Calculated properties

## polar orthorhombic (Pca21) ZrO2 with Si on 6.25% of the cation sites, (111) film at 0% biaxial strain, one quasi-random Zr30Si2O64 cell, uniform polarization reversal through the tetragonal structure
HSE06 on r2SCAN+rVV10 geometries results
remark: not checked against measurements; the reversed state isn't stable
energy barrier to attain the tetragonal phase: 7.2 meV per formula unit

## Hf₀.₅Zr₀.₅O₂ (polar orthorhombic, Pca2_1) co-doped with Al on 6.25% and Si on 3.12% of cation sites, with charge-compensating vacancies on 1.56% of the O sublattice, zero stress, single Zr₁₅Hf₁₄Al₂SiO₆₃ SQS, homogeneous polarization switching via the tetragonal phase
HSE06 on r2SCAN+rVV10 geometries results
remark: not checked against measurements; the polar phase is strongly distorted; the tetragonal structure is distorted; the reversed state isn't stable
energy barrier to attain the tetragonal phase: 11.6 meV per formula unit

## ZrO₂ (polar orthorhombic, Pca2_1) co-doped with Al on 6.25% and Ge on 3.12% of cation sites, with charge-compensating vacancies on 1.56% of the O sublattice, zero stress, single Zr₂₉Al₂GeO₆₃ SQS, homogeneous polarization switching via the tetragonal phase
HSE06 on r2SCAN+rVV10 geometries results
remark: not checked against measurements; the polar phase is strongly distorted; the reversed state isn't stable
energy barrier to attain the tetragonal phase: 5.3 meV per formula unit

## Pca2₁ ZrO₂ with 6.25% Pb on cation sites, compensated by vacancies on 3.12% of O sites, zero stress, single Zr₃₀Pb₂O₆₂ SQS, homogeneous polarization switching via the tetragonal phase
r2SCAN+rVV10 results
remark: not checked against measurements; the tetragonal structure is distorted; the reversed state isn't stable
energy barrier to attain the tetragonal phase: 43.5 meV per formula unit